Calculations on an antimony-on-rhodium substitution in RhAl (Pm-3m) (Δμ$_{i}$ ≤ 0 and vacancy E$_{f}$ ≥ 0 as the only bounds on the rich limits, no limits from other compounds) with r²SCAN (remark: not checked against measurements; may not be converged with the cell's size) yield a heat of solution of bulk antimony at the Rh-rich limit of 5.51 eV and a heat of solution of bulk antimony at the Al-rich limit of 3.73 eV.
Calculations on the V_Ta–P complex in TaC (Fm-3m) (P coordination: 3 C, incl. E$_{f}$(V_Ta) vs. elemental Ta, P source: PH$_{3}$, H$_{2}$ released) with RPBE on rescaled r2SCAN geometries (remark: not checked against measurements) yield a heat of solution without zero-point correction of 4.54 eV and a dissolution energy with r2SCAN zero-point correction of 4.37 eV.
Calculations on a zirconium-on-ruthenium substitution in Ru$_{2}$Al$_{3}$ (I4/mmm) (Δμ$_{i}$ ≤ 0 and vacancy E$_{f}$ ≥ 0 as the only bounds on the rich limits, no limits from other compounds) with r²SCAN (remark: not checked against measurements) yield a heat of solution of bulk zirconium at the Ru-rich limit of 1.61 eV and a heat of solution of bulk zirconium at the Al-rich limit of -0.30 eV.
Calculations on a titanium-on-vanadium substitution in VN (P-6m2) with r²SCAN (remark: not checked against measurements) yield a Ti impurity formation energy, referenced to bulk Ti and bulk V of -0.25 eV.
Calculations on a palladium-on-aluminum substitution in TiAlN$_{2}$ (I4$_{1}$/amd) (atomically ordered alloy) with optB86b-vdW on r2SCAN geometries (remark: not checked against measurements) yield a Pd impurity formation energy, referenced to bulk Pd and bulk Al of 4.74 eV.
With RPBE on r2SCAN geometries, we obtain for Zr on Ti's site in RuTi (Pm-3m) (remark: not checked against measurements) a Zr impurity formation energy, referenced to bulk Zr and bulk Ti of 0.51 eV.
With r2SCAN+rVV10 on rescaled r2SCAN geometries, we obtain for the nitrogen interstitial in TiC (Fm-3m) (lowest-energy site, N referenced to gas-phase N$_{2}$) (remark: not checked against measurements; the lowest interstitial has a host atom off its site, which may take a high barrier to reach; in the undisturbed crystal it would dissolve less, bind to vacancies much more strongly and perhaps move faster) a heat of solution without zero-point correction of 1.02 eV and a dissolution energy with r2SCAN zero-point correction of 1.04 eV.
Calculations on an Ti atom dissolved interstitially in amorphous HfAl$_{2}$O$_{5}$ (charge q = +1, E$_{F}$ − E$_{VBM}$ = E$_{g}$/2, mean of the per-cell minimum-energy sites) with r2SCAN+rVV10 on r2SCAN geometries (remark: not checked against measurements; a learned potential made the glass; charge or spin leaves the guest in some cells; the glass settled further in some cells) yield a solution energy referenced to bulk Ti of 0.13 eV and a solution energy (atomic Ti reference) of -4.75 eV.
With r²SCAN, we obtain for Sn_i in a-SiCN:H ([H] = 21 at.%) (in the 0 charge state, mean over the most stable site of each cell) (remark: not checked against measurements; the glass is a bond-switching model; the guest binds to a flaw of the glass in some cells; the glass settled further in some cells) a solution energy referenced to bulk Sn of 0.81 eV and a solution energy (atomic Sn reference) of -2.32 eV.
With PBEsol on rescaled r2SCAN geometries, we obtain for He trapped at a vacancy of Mo in Mo3Si (Pm-3n) (He next to 2 Mo and 4 Si, including the vacancy's formation, He taken from He gas, removed Mo referred to the pure element) (remark: not checked against measurements) a heat of solution without zero-point correction of 3.67 eV and a dissolution energy with r2SCAN zero-point correction of 3.76 eV.
Calculations on a magnesium-on-aluminum substitution in PtAl$_{2}$ (Fm-3m) (Δμ$_{i}$ ≤ 0 and vacancy E$_{f}$ ≥ 0 as the only bounds on the rich limits, no limits from other compounds) with optB86b-vdW on r2SCAN geometries (remark: not checked against measurements) yield a heat of solution of bulk magnesium at the Pt-rich limit of -0.87 eV and a heat of solution of bulk magnesium at the Al-rich limit of 0.46 eV.
Calculations on interstitial I in Pd (Fm-3m) (most stable site, I next to 10 Pd, host Pd displaced off the lattice sites, I taken from I2 gas) with r²SCAN (remark: not checked against measurements; run without spin, though r2SCAN would give the crystal moments; the small cell strains the interstitial, raising its energy) yield a heat of solution without zero-point correction of 4.17 eV and a heat of solution with zero-point correction of 4.19 eV.
Calculations on an extra Ta atom in amorphous Ta39Al14N47 (relaxed from the largest voids, mean over sites) with RPBE on r2SCAN geometries (remark: not checked against measurements; a learned potential made the glass) yield a solution energy referenced to bulk Ta of 1.34 eV.
Calculations on a beryllium-on-nitrogen substitution in TiTaN$_{2}$ (I4$_{1}$/amd) (atomically ordered alloy) with r²SCAN (remark: not checked against measurements) yield a solution energy of Be relative to bulk Be and N$_{2}$ of 3.71 eV.
Calculations on a sodium-on-molybdenum substitution in MoP (P-6m2) (Δμ$_{i}$ ≤ 0 and vacancy E$_{f}$ ≥ 0 as the only bounds on the rich limits, no limits from other compounds) with r²SCAN (remark: not checked against measurements) yield a heat of solution of bulk sodium at the Mo-rich limit of 2.46 eV and a heat of solution of bulk sodium at the P-rich limit of 1.05 eV.
Calculations on Br trapped at a vacancy of Si in TiSi (Pnma) (Br next to 5 Ti and 2 Si, including the vacancy's formation, Br taken from Br2 gas, removed Si referred to the pure element) with RPBE on rescaled r2SCAN geometries (remark: not checked against measurements) yield a heat of solution without zero-point correction of 3.17 eV and a dissolution energy with r2SCAN zero-point correction of 3.20 eV.
With RPBE on r2SCAN geometries, we obtain for a molybdenum-on-gold substitution in AuAl$_{2}$ (Fm-3m) (remark: not checked against measurements) a Mo impurity formation energy, referenced to bulk Mo and bulk Au of 2.74 eV.
With optB86b-vdW on r2SCAN geometries, we obtain for an iridium-on-boron substitution in TiB$_{2}$ (P6/mmm) (remark: not checked against measurements; may not be converged with the cell's size) an Ir impurity formation energy, referenced to bulk Ir and bulk B of 6.36 eV.
Calculations on an yttrium-on-ruthenium substitution in RuSi (Pm-3m) (Δμ$_{i}$ ≤ 0 and vacancy E$_{f}$ ≥ 0 as the only bounds on the rich limits, no limits from other compounds) with r²SCAN (remark: not checked against measurements; may not be converged with the cell's size) yield a heat of solution of bulk yttrium at the Ru-rich limit of 3.06 eV and a heat of solution of bulk yttrium at the Si-rich limit of 2.79 eV.
With r²SCAN, we obtain for a cobalt-on-rhodium substitution in RhSi (Pnma) (Δμ$_{i}$ ≤ 0 and vacancy E$_{f}$ ≥ 0 as the only bounds on the rich limits, no limits from other compounds) (remark: not checked against measurements) a heat of solution of bulk cobalt at the Rh-rich limit of 1.02 eV and a heat of solution of bulk cobalt at the Si-rich limit of -0.67 eV.
With r²SCAN, we obtain for a bismuth-on-nitrogen substitution in Nb$_{4}$N$_{3}$ (I4/mmm) (lowest-energy inequivalent site, rich limits bounded by the elemental phases or spontaneous vacancy formation, competing compounds not considered) (remark: not checked against measurements) a heat of solution of bulk bismuth at the Nb-rich limit of 8.68 eV and a heat of solution of bulk bismuth at the N-rich limit of 10.86 eV.
With PBEsol on rescaled r2SCAN geometries, we obtain for the chlorine interstitial in Ti (P6$_{3}$/mmc) (most favorable site, Cl 6-fold coordinated to Ti, μ_Cl referenced to HCl consumed and H$_{2}$ formed) (remark: not checked against measurements) a heat of solution without zero-point correction of 0.22 eV and a dissolution energy with r2SCAN zero-point correction of 0.23 eV.
Calculations on a tantalum-on-molybdenum substitution in Mo$_{3}$Al (Pm-3n) (Δμ$_{i}$ ≤ 0 and vacancy E$_{f}$ ≥ 0 as the only bounds on the rich limits, no limits from other compounds) with RPBE on r2SCAN geometries (remark: not checked against measurements) yield a heat of solution of bulk tantalum at the Mo-rich limit of -0.10 eV and a heat of solution of bulk tantalum at the Al-rich limit of -0.41 eV.
With RPBE on r2SCAN geometries, we obtain for the rhenium interstitial in Ni$_{2}$Si (Pnma) (remark: not checked against measurements; it pushes an atom of Ni off its site) a solution energy of Re relative to bulk Re of 3.61 eV.